Computed values

formula  system  functional  remark  core-level Zn 2p binding-energy shift (relative to its element's mean in the defect-free film) [eV]
InGaZnO4 (amorphous, low density, 5.53 g/cm³)  Zn atom (neighbours O at 1.87 and 1.98 Å; H at 1.59 Å; nearest metal Zn at 2.64 Å; 1.59 Å from the defect) at an O vacancy holding one H (charge -1; as H on metal; the missing O was bonded to 1 Ga and 2 Zn; nearest metals Zn at 1.2 Å, Zn at 1.8 Å, Ga at 1.9 Å, Zn at 3.3 Å and Ga at 3.8 Å)  r2SCAN ΔSCF  not checked against measurements; a learned potential made the glass; it may ionize in a larger cell; metals trap two of the electrons, and in HSE06 such forms are almost never as stable as charge +1; without the cell's charged background, about 0.2 eV higher per unit of positive charge  0.22
amorphous oxide with a metal composition of In:Ga:Zn = 2:1:3  Zn atom (neighbours O at 1.91, 1.96, 2.02 and 2.11 Å; nearest metal Zn at 2.77 Å; 2.35 Å from the defect) at interstitial H (charge +1; as a hydroxyl; nearest metals Zn at 2.2 Å, Zn at 2.4 Å, Zn at 2.4 Å, Zn at 2.5 Å and Zn at 3.2 Å)  LAK ΔSCF on r2SCAN geometries  not checked against measurements; a learned potential made the glass; includes a lasting rearrangement of the glass; without the cell's charged background, about 0.2 eV higher per unit of positive charge  0.42
amorphous indium zinc oxide with an atomic In:Zn ratio of 1:5  Zn atom (with a share of the trapped electrons; neighbours O at 1.98 and 1.99 Å; nearest metal Zn at 2.36 Å; 1.65 Å from the defect) at an O vacancy (charge 0; the missing O was bonded to 1 In and 3 Zn; nearest metals Zn at 1.6 Å, Zn at 2.1 Å, Zn at 2.3 Å, In at 2.6 Å and Zn at 3.3 Å)  HSE06 ΔSCF on r2SCAN geometries  not checked against measurements; a learned potential made the glass  0.54
amorphous Ga-Zn oxide (Ga:Zn = 1:5)  Zn atom (neighbours O at 1.94, 1.98 and 2.05 Å; H at 1.66 Å; nearest metal Zn at 2.84 Å; 1.66 Å from the defect) at an O vacancy holding two H (charge 0; as two H on metals; the missing O was bonded to 2 Ga and 1 Zn; nearest metals Ga at 1.8 Å, Zn at 2.0 Å, Ga at 2.8 Å, Zn at 3.2 Å and Zn at 3.3 Å)  HSE06 ΔSCF on r2SCAN geometries  not checked against measurements; a learned potential made the glass; includes a lasting rearrangement of the glass  0.21
amorphous oxide with a metal composition of In:Ga:Zn = 1:3:6  Zn atom (with a share of the trapped electrons; neighbours O at 1.85, 1.85 and 1.99 Å; nearest metal Ga at 2.83 Å; 2.65 Å from the defect) at an O vacancy (charge 0; the missing O was bonded to 4 Zn; nearest metals Zn at 1.6 Å, Zn at 1.8 Å, Zn at 1.9 Å, Zn at 2.6 Å and Ga at 3.5 Å)  HSE06 ΔSCF on r2SCAN geometries  not checked against measurements; a learned potential made the glass  0.41